First-principles data

Calculations on the bound C–vacancy pair, with the vacancy on the Mo site, in Mo3Si in #223 (1 Si and 5 Mo around the carbon atom) with PBEsol on rescaled r2SCAN geometries (remark: not checked against measurements) yield a vacancy trapping energy of interstitial carbon neglecting zero-point energy (positive when trapping is favorable) of 2.44 eV and a C–vacancy binding energy (relative to interstitial C, positive for attraction, with r2SCAN ZPE correction) of 2.48 eV.
Calculations on the bound C–vacancy pair, with the vacancy on the N site, in AlTi2N in #194 (carbon with 6 Ti in its first coordination shell) with r2SCAN (remark: not checked against measurements; the lowest interstitial has a host atom off its site, which may take a high barrier to reach; in the undisturbed crystal it would dissolve less, bind to vacancies more strongly and perhaps move faster) yield a vacancy trapping energy of interstitial carbon neglecting zero-point energy (positive when trapping is favorable) of 3.62 eV and a ZPE-corrected binding energy of interstitial carbon to the vacancy (positive for attraction) of 3.62 eV.
With r2SCAN, we obtain for the C–vacancy complex in Hf in #194 (carbon with 6 Hf in its first coordination shell) (remark: not checked against measurements; a site further from the vacancy may bind it more) a vacancy trapping energy of interstitial carbon neglecting zero-point energy (positive when trapping is favorable) of -0.06 eV and a ZPE-corrected binding energy of interstitial carbon to the vacancy (positive for attraction) of -0.06 eV.
With r2SCAN+rVV10 on rescaled r2SCAN geometries, we obtain for the C–vacancy complex in Zr in #194 (carbon with 6 Zr in its first coordination shell) (remark: not checked against measurements; a site further from the vacancy may bind it more) a vacancy trapping energy of interstitial carbon neglecting zero-point energy (positive when trapping is favorable) of -0.07 eV and a C–vacancy binding energy (relative to interstitial C, positive for attraction, with r2SCAN ZPE correction) of -0.07 eV.
With r2SCAN, we obtain for the bound C–vacancy pair, with the vacancy on the N site, in Ta4N5 in #87 (minimum-energy V_N site, C neighbors: 5 Ta) (remark: not checked against measurements) a vacancy trapping energy of interstitial carbon neglecting zero-point energy (positive when trapping is favorable) of 4.56 eV and a ZPE-corrected binding energy of interstitial carbon to the vacancy (positive for attraction) of 4.57 eV.
Calculations on the C–vacancy complex in Co in #194 (ferromagnetic phase, 5 Co in the first coordination shell of C) with PBEsol on rescaled RPBE geometries (remark: not checked against measurements) yield a vacancy trapping energy of interstitial carbon neglecting zero-point energy (positive when trapping is favorable) of 0.36 eV and an energy released on trapping interstitial carbon at the vacancy (positive if exothermic, with RPBE zero-point correction) of 0.38 eV.